r²SCAN gives pyrochlore Y2Hf2O7 a calculated band gap of 3.76 eV. HSE gives Ca3TeO6 (P21/c) (remark: without LO-TO splitting) a maximum zone-center phonon frequency (no LO-TO splitting) of 740 1/cm. r²SCAN gives the (100) SmMoO4Cl surface (C2/m, #12) a specific surface energy of 0.52 J/m^2. r²SCAN gives the (010) HfTiZnN surface (Cmcm, #63) a specific surface energy of 1.73 J/m^2. r2SCAN+rVV10 predicts that AgInTeSe (I2_12_12_1, #24) has a r2SCAN phonon thermal conductivity in the a direction at 300 K from Boltzmann transport theory of 0.68 W m-1 K-1, a κ_lat,b (300 K, BTE, r2SCAN) of 0.77 W m-1 K-1, a κ_L along c at 300 K (r2SCAN-BTE) of 0.63 W m-1 K-1, a r2SCAN BTE mean free path Λ_50 at 50% thermal conductivity accumulation at 300 K of 12.2 nm, a direction-averaged phonon thermal conductivity of the isotopically pure crystal at 300 K from the Boltzmann transport equation with r2SCAN of 0.70 W m-1 K-1 and a four-phonon contribution to the total scattering rate of heat-carrying phonons at 300 K (BTE, r2SCAN) of 36.6 %. HSE gives Sc2SiS (I4_1/amd, #141) a calculated band gap of 0.00 eV. GGA-PBEsol predicts that Ti3MoAl2 (P-3m1, #164) has an electrical resistivity at 300 K of 61.3 uOhm cm. DD-r2SCANH with spin-orbit coupling predicts that In6MoO12 (R-3, #148) has a DD-r2SCANH minimum direct gap minus fundamental gap of 0.07 eV. a photodiode's simulation (drift-diffusion, with HSE06's gap and carriers and r2SCAN's spectrum) predicts that Mg2Si (Fm-3m) (remark: for evenly absorbed light, since the calculation absorbs none) has a photodetector bandwidth of 38.16 GHz and a photodiode saturation current density of 14612.6 A/cm². r²SCAN predicts that Ba4In2O (I4_1/amd, #141) has a cell volume per atom of 33.4 Å³ per atom. r2SCAN+rVV10 gives RbCO2N5 (Cc, #9) a theoretical density of 2.56 g cm⁻³, an energy relative to the most stable decomposition products of 612 meV/atom and a cohesive energy per atom of 4.43 eV atom⁻¹. r²SCAN gives BaPb2Bi2 (R-3m) a theoretical density of 8.28 g cm⁻³, an energy relative to the most stable decomposition products of -23 meV/atom, a cohesive energy per atom of 2.94 eV atom⁻¹ and a DOS(E_F) of 0.04 per eV per atom. phonons alone in r2SCAN, at 300 K gives MnP-type PdGe (Pnma, #62) a conduction-electron mean free path at 300 K calculated with r2SCAN plus any correction for spin-orbit interaction of 10.5 nm and a r2SCAN electron-phonon resistivity at 300 K, SOC-corrected where applicable of 15.00 uOhm cm. HSE predicts that CdGe2I6 (P-31m, #162) has a calculated minimum direct energy gap of 2.97 eV. AMSET without the carriers' screening of phonons (r2SCAN's bands fitted to HSE06's, with spin-orbit coupling) gives Rb2Te3 (Pnma, #62) a relative contribution of polar optical phonons to electron scattering in the pure crystal at 600 K of 89 %, an AMSET n-type PF_best/PF_worst at 600 K and the optimal doping for the best axis of 577.1, a maximum n-type power factor along the best axis at 600 K (AMSET) of 28.6 μW/(cm K²), a σ (AMSET, n_e = 10¹⁹ cm⁻³, T = 600 K) of 11 S/cm and an electron mobility at n = 10¹⁹ cm⁻³ and 600 K (AMSET) of 7 cm2/V·s. r2SCAN+rVV10 gives the (110) Ca2Au3In5 surface (Cmc2_1, #36) a specific surface energy of 1.03 J/m^2. r²SCAN gives TaW (Fd-3m, #227) a modulus of elasticity in shear of 75 GPa and a Young modulus of 205 GPa. r²SCAN predicts that the (310) B2 LuMg surface has a specific surface energy of 1.18 J/m^2. r²SCAN gives LaSbO4 (P2_1/c, #14) (no spin) a cell volume per atom of 19.3 Å³ per atom. r2SCAN+U gives Bi17W3O34 (P1) a calculated band gap of 1.76 eV. r²SCAN gives the (021) InGaSeS2 surface (Cc, #9) a specific surface energy of 0.46 J/m^2. r2SCAN+U with independent particles and r2SCAN+U's gap predicts that Ti2V4O9 (P-3c1, #165) has a spread in the absorption edge across light polarizations of 0.13 eV, an electronic contribution to the relative permittivity at the independent-particle level of 9.67, an optical absorption coefficient α at 589 nm of 35.20 per μm and a maximum theoretical power conversion efficiency (PCE) of a solar absorber layer 50 nm thick of 23.8 %. r²SCAN gives ordered ZnSe0.8S0.2 (R3m, #160) a cell volume per atom of 22.1 Å³ per atom. r²SCAN gives perovskite HoCrO3 a cell volume per atom of 10.8 Å³ per atom.